r²SCAN predicts that BaTiO [Cmcm] has a volume of 26.1 Å³/atom.
r²SCAN predicts that CaZrO [R3m] has a formation energy of -1.94 eV/atom.
the learned potential PET-MAD, at its own relaxed structure and not DFT's gives Ir3Si4 [Pnma] a volume in a learned potential, at its own relaxed structure of 14.51 Å³ per atom, a formation energy in a learned potential, at its own relaxed structures of -0.708 eV per atom and an energy above rivals in a learned potential, at its own relaxed structures of -9 meV per atom.
r²SCAN+rVV10 gives Ga3InSb4 [Pmn2_1] a density of 5.64 g/cm³, an energy above competing phases of 17 meV/atom and a cohesive energy of 3.05 eV/atom.
r²SCAN gives In2W2N3 [P63/mmc] (no spin) a formation energy of -0.34 eV/atom.
r²SCAN+rVV10 gives VLaS4 [P-1] a density of 4.36 g/cm³, an energy above competing phases of 72 meV/atom and a cohesive energy of 5.13 eV/atom.
r²SCAN predicts that Ca3PtAs2 [Pnma] has a volume of 24.2 Å³/atom.
r²SCAN+rVV10 gives Bi2GeTe4 [R-3m] a magnetic moment of 0.00 μB/atom.
r²SCANh predicts that LiSr3OsO6 [R-3c] has a largest atomic moment of 1.39 μB, a magnetisation of 0.00 T and a lead of parallel spins over the best other order of -28 meV per magnetic atom.
r²SCAN predicts that the (001) surface of MnCu [P4/mmm] has a surface energy of 2.08 J/m2.
r²SCAN+rVV10 predicts that TiCoZnSb2 [Pmn21] has a magnetic moment of 0.00 μB/atom.
r²SCAN predicts that Bi3RhCa3 [R3c] has a computed band gap of 0.00 eV.
r²SCAN+rVV10 gives the (0001) surface of MgZnScAlSe5 [R3m] (remark: may be polar) a surface energy of 0.43 J/m2.
r²SCAN predicts that Ti6ZnN4 [Cmcm] has a bulk modulus of 215 GPa.
r²SCAN gives Zn2SbN3 [Imm2] a magnetic moment of 0.00 μB/atom.
HSE06 predicts that Ge2ReO6 [P-31m] has a computed least direct gap of 2.55 eV.
r²SCAN gives Sc3Fe3Si2B [P-62m] a bulk modulus of 111 GPa.
r²SCAN gives CsSr4YAs4 [P63/mmc] a computed least direct gap of 0.58 eV.
r²SCAN predicts that HfAg2GeO5 [Pbcn] has a volume of 14.1 Å³/atom.
r²SCAN+U predicts that TiNi2BaO6 [Cmc2_1] has a density of 5.34 g/cm³ and an energy above competing phases of 71 meV/atom.
r²SCAN predicts that NiCoB [Pnma] has a volume of 8.7 Å³/atom.
r²SCAN+rVV10 gives Ta2MnMgSe6 [R3] a magnetic moment of 0.00 μB/atom.
r²SCAN+rVV10 gives Fr2Te [Fm-3m] a density of 5.23 g/cm³ and an energy above competing phases of 24 meV/atom.
r²SCAN predicts that LaCuZrN2 [P4/nmm] has a volume of 15.3 Å³/atom.